Computed values

crystal; system; method; result
transition state of the gas-phase protolysis Si(CH3)3(N(CH3)2) + PH3 → CH3N(CH3)Si(CH3)2PH2 + CH4; singlet-state reaction; ωB97X-D3(BJ); "breaking Si–C bond length 2.22 angstrom; MBO(Si–C) for the breaking bond 0.52; breaking H–P bond length 1.94 angstrom; MBO(H–P) for the breaking bond 0.35; length of the developing silicon–phosphorus bond 2.78 angstrom; forming-bond Si-P Mayer BO 0.41"
first transition state in the aqueous cleavage of the Si-C bond of Si(OH)F2-CH3 (a cluster model of a low-k organosilicate) by water (helped by ethylenediamine); "3 further explicit waters, etchant at 1 mol/L, associative path; at this point: Si-O forms and 2 H transfers"; B3LYP-D4/C-PCM; "length of the Si–C bond to the leaving group 1.853 angstrom; magnitude of the imaginary vibrational frequency 146 cm-1; r(Si–O, forming) 2.230 angstrom; angle between the incoming and leaving groups at the reaction center 85 degrees"
intermediate of the gas-phase reaction Ru(C2H5)Cp(CO)2 + Si(OH)(OSiH3)3 → Ru(C2H5)(OH)(CO)2 + Si(OSiH3)3(cyclo[CHCHCHCHCH]); "singlet, with both the old and the new bonds; second reactant: a molecular model of a lone silanol; surface modeled: silica"; ωB97X-D3(BJ); "Si-C internuclear distance for the bond formed in going from reactants to products 1.92 angstrom; Mayer bond order (MBO) of the Si–C bond created during the reaction 0.91"
intermediate in the aqueous cleavage of the Si-C bond of SiF3-C2H5 (a cluster model of a low-k film, as made or after a plasma) by HF; "3 further explicit waters, etchant at 1 mol/L, associative path; at this point: adduct"; B3LYP-D4/C-PCM; length of the Si–C bond to the leaving group 1.866 angstrom
intermediate in the aqueous cleavage of the Si-C bond of Si(OH)2F-CH2SiH3 (a cluster model of SiC or SiCO) by water (helped by NH3); "3 further explicit waters, etchant at 1 mol/L, associative path; at this point: adduct"; B3LYP-D4/C-PCM; length of the Si–C bond to the leaving group 1.884 angstrom
second transition state in the aqueous cleavage of the Si-C bond of Si(OH)3-CH2F (a cluster model of a low-k film, as made or after a plasma) by OH⁻; "3 further explicit waters, etchant at 1 mol/L, associative path; at this point: Si-C breaks and H transfer"; B3LYP-D4/C-PCM; "length of the Si–C bond to the leaving group 2.791 angstrom; magnitude of the imaginary vibrational frequency 280 cm-1"
the second transition state in the aqueous cleavage of the Si-C bond of Si(OH)3-CH2F (a cluster model of a low-k film, as made or after a plasma) by HF; "3 further explicit waters, etchant at 1 mol/L, associative path; at this point: Si-C breaks and H transfer"; B3LYP-D4/C-PCM; "length of the Si–C bond to the leaving group 2.418 angstrom; magnitude of the imaginary vibrational frequency 874 cm-1"
the first transition state in the aqueous cleavage of the Si-C bond of Si(OH)F2-CH3 (a cluster model of a low-k organosilicate) by HF with H3O⁺; "3 further explicit waters, etchant at 1 mol/L, its parts already together, associative path; at this point: Si-F forms and H transfer"; B3LYP-D4/C-PCM; "length of the Si–C bond to the leaving group 1.840 angstrom; magnitude of the imaginary vibrational frequency 218 cm-1; r(Si–F, forming) 2.188 angstrom; angle between the incoming and leaving groups at the reaction center 82 degrees"
reactant complex of the gas-phase protolysis Si(CH3)2(N(CH3)2)(OH) + H2O → Si(CH3)(N(CH3)2)(OH)2 + CH4; in the singlet electronic state; ωB97X-D3(BJ); "r(Si–C) of the scissile bond 1.86 angstrom; bond order (Mayer) of the Si–C bond broken on going from reactants to products 1.15; r(H–O) of the scissile bond 0.99 angstrom; bond order (Mayer) of the H–O bond broken on going from reactants to products 0.97; Si-O internuclear distance for the bond formed in going from reactants to products 3.26 angstrom; Mayer bond order (MBO) of the Si–O bond created during the reaction 0.02"
transition state of the gas-phase ligand exchange SiH(CH3)3 + Si(CH3)3(N(CH3)2) → SiH(CH3)2(N(CH3)2) + Si(CH3)4; singlet-state reaction; ωB97X-D3(BJ); "length of the developing silicon–carbon bond 2.28 angstrom; forming-bond Si-C Mayer BO 0.56"
the transition state of the gas-phase silylation Rh(CH2CHCH2)3 + Si2Cl6 → Rh(CH2CHCH2)2(SiCl3) + SiCl3CH2CHCH2; singlet path; ωB97X-D3(BJ); "length of the developing silicon–carbon bond 1.88 angstrom; forming-bond Si-C Mayer BO 1.05"